Computed values

the AlZnHf4N2 (11-20) surface [P-6m2] (4.8 Å thick) was studied in DFT-PBEsol, where its density of electronic states g(E) within roughly 0.2 eV on either side of the Fermi level equals 0.666 states/eV per atom. A (110) thin film of ZnSrBa2 (around 8 Å in thickness) was studied in vdW-DF2, where its density of electronic states g(E) within roughly 0.2 eV on either side of the Fermi level equals 1.338 states/eV per atom. the PdCrAs (10-10) surface [P-62m] (5.6 Å thick) was studied in DFT-PBEsol, where its density of electronic states g(E) within roughly 0.2 eV on either side of the Fermi level equals 0.612 states/eV per atom, its spin polarisation in the vicinity of the Fermi level equals 46.70 % and its maximum site-projected spin moment equals 3.358 μB. A (10-10) film of La2PdAl6 (about 10 Å thick (on the ordered crystal's own axes), with Zn for the outermost Al) was studied in DFT-r2SCAN, where its density of electronic states g(E) within roughly 0.2 eV on either side of the Fermi level equals 0.530 states/eV per atom. Within DFT (LDA), the CrInO2 (11-20) surface [R-3m] (4.5 Å thick) is found to have a density of electronic states g(E) within roughly 0.2 eV on either side of the Fermi level of 0.493 states/eV per atom, a spin polarisation in the vicinity of the Fermi level of 80.20 % and a maximum site-projected spin moment of 3.003 μB. Within HISS, the (10-10) surface of Zr6PdSe2 [P-62m] (12.9 Å film) is found to have a density of electronic states g(E) within roughly 0.2 eV on either side of the Fermi level of 0.651 states/eV per atom. Within DFT-PBEsol, the Zn2CuMgSe4 (100) surface [I-42m] (14.0 Å thick) is found to have a density of electronic states g(E) within roughly 0.2 eV on either side of the Fermi level of 0.370 states/eV per atom. A (100) thin film of Al6Ni3PtCo2 (~12 Å thick ({102} of the parent tetragonal lattice)) was studied in HSE12, where its density of electronic states g(E) within roughly 0.2 eV on either side of the Fermi level equals 0.200 states/eV per atom, its spin polarisation in the vicinity of the Fermi level equals 19.25 % and its maximum site-projected spin moment equals 1.698 μB. Within MS1, the Ru6Mo (001) surface [C2/m] (11.9 Å thick) is found to have a density of electronic states g(E) within roughly 0.2 eV on either side of the Fermi level of 1.105 states/eV per atom. Within DFT (LDA), the (100) surface of Sc2Cu2In [P4/mbm] (7.1 Å film) (remark: doubtful) is found to have a density of electronic states g(E) within roughly 0.2 eV on either side of the Fermi level of 1.009 states/eV per atom. the CoIr3Ru (100) surface [C2/m] (9.7 Å thick) was studied in DFT-PBEsol, where its density of electronic states g(E) within roughly 0.2 eV on either side of the Fermi level equals 1.168 states/eV per atom, its spin polarisation in the vicinity of the Fermi level equals -3.04 % and its maximum site-projected spin moment equals 1.631 μB. Within N12, CuNi3Fe2 [P4/mmm] is found to have a density of electronic states g(E) within roughly 0.2 eV on either side of the Fermi level of 0.736 states/eV per atom, a spin polarisation in the vicinity of the Fermi level of -50.91 % and a maximum site-projected spin moment of 2.525 μB. Within DFT-HSE06, the In2AuPd (10-10) surface [P-3m1] (3.6 Å thick) (remark: doubtful) is found to have a density of electronic states g(E) within roughly 0.2 eV on either side of the Fermi level of 0.403 states/eV per atom. the Ni4PdSc5 (110) surface [P4/mmm] (6.7 Å thick) was studied in DFT-HSE06 (remark: doubtful), where its density of electronic states g(E) within roughly 0.2 eV on either side of the Fermi level equals 0.561 states/eV per atom. Within r2SCAN-L, a (110) thin film of SnRuSc2 (slab thickness of about 9 Å, surface indexed in the ordered cell) is found to have a density of electronic states g(E) within roughly 0.2 eV on either side of the Fermi level of 0.799 states/eV per atom. Within HISS, a (001) film of AuCuIn (about 14 Å thick (on the ordered crystal's own axes), with Al for the outermost In) (remark: doubtful) is found to have a density of electronic states g(E) within roughly 0.2 eV on either side of the Fermi level of 0.260 states/eV per atom. Within DFT-r2SCAN, the Au2NiMg4 (10-10) surface [R-3m] (6.4 Å thick) is found to have a density of electronic states g(E) within roughly 0.2 eV on either side of the Fermi level of 0.432 states/eV per atom. Within DFT (LDA), the (010) surface of Ti2Ta2Zn [Fmmm] (8.7 Å film) is found to have a density of electronic states g(E) within roughly 0.2 eV on either side of the Fermi level of 1.387 states/eV per atom. Within DFT-PBEsol, the Al2Ag2La (100) surface [P4/nmm] (8.8 Å thick) is found to have a density of electronic states g(E) within roughly 0.2 eV on either side of the Fermi level of 0.608 states/eV per atom. Within DFT-r2SCAN, a (10-10) thin film of Sn4AuCo (approx. thickness: 8 Å, orientation: {211} (parent cubic basis), substitution: Bi for outermost Sn) (remark: doubtful: a label or description may not fit the structure that was computed) is found to have a density of electronic states g(E) within roughly 0.2 eV on either side of the Fermi level of 0.479 states/eV per atom. Within DFT-PBEsol, a (110) thin film of Ni5V (approx. thickness: 9 Å, orientation: {311} (parent cubic basis), substitution: Cu for outermost Ni) is found to have a density of electronic states g(E) within roughly 0.2 eV on either side of the Fermi level of 0.860 states/eV per atom. Within DFT-r2SCAN, the InLa3Ge (110) surface [Fmmm] (8.7 Å thick) is found to have a density of electronic states g(E) within roughly 0.2 eV on either side of the Fermi level of 0.960 states/eV per atom. Within DFT-HSE06, PtIrLa3 [C2/m] is found to have a density of electronic states g(E) within roughly 0.2 eV on either side of the Fermi level of 0.545 states/eV per atom. the Al2CuNi3 (100) surface [Cmmm] (6.9 Å thick) was studied in DFT-PBEsol, where its density of electronic states g(E) within roughly 0.2 eV on either side of the Fermi level equals 0.692 states/eV per atom.